First-principles data

crystal & symmetry & system & functional & remark & interatomic distance of the Ru-Ru neighbours stretched most by the load at 10.5% strain in shear [Å] & interatomic distance of the Ru-Ru neighbours stretched most by the load at 14% strain in shear [Å] & interatomic distance of the Ru-Ru neighbours stretched most by the load at 17.5% strain in shear [Å] & interatomic distance of the Ru-Ru neighbours stretched most by the load at 21% strain in shear [Å] & interatomic distance of the Ru-Ru neighbours stretched most by the load at 24.5% strain in shear [Å] \\
\hline
cubic Ru (elemental ruthenium) & Fm3̄m & in shear on (111) along [1-10], other stresses relaxed & r2SCAN & past the first instability in r2SCAN & 2.799 & 2.849 & 2.903 & 2.963 & 3.027 \\